First-principles data

crystal & symmetry & functional & volume-normalized absorption cross section of a small nanosphere in water (400–700 nm) [μm²/μm³] & volume-normalized absorption cross section of a small nanosphere in water (700–1350 nm) [μm²/μm³] \\
\hline
AgPt8Ca3 & R3m, rhombohedral & DFT-r2SCAN & 19 & 4.6 \\
BiPd2Sc5 & I4/mcm, tetragonal & DFT-r2SCAN & 18 & 6.8 \\
Sn6Ir4Mg & I-42m, tetragonal & DFT-r2SCAN & 8.1 & 5.7 \\
Y3GeSe2 & Immm, orthorhombic & DFT-r2SCAN & 14 & 15 \\
Fe5B6 & Cmmm, orthorhombic & DFT-r2SCAN & 15 & 6.6 \\
Hf5Ga2Sb & I4/mcm & DFT-r2SCAN & 15 & 7.3 \\
Ga2AuCs & Cmcm, orthorhombic & DFT-r2SCAN & 19 & 5.7 \\
Zn7Ga3 & P-1 & DFT-r2SCAN & 6.0 & 2.0 \\
CuSn4 & I4/mmm & DFT-r2SCAN & 7.4 & 1.4 \\
Rh2Y & P63/mmc, hexagonal & DFT-r2SCAN & 11 & 3.7 \\
SnSrS2F & P4/nmm, tetragonal & DFT-r2SCAN & 12 & 16 \\
TaWCrMn & F-43m & DFT-r2SCAN & 8.0 & 2.1 \\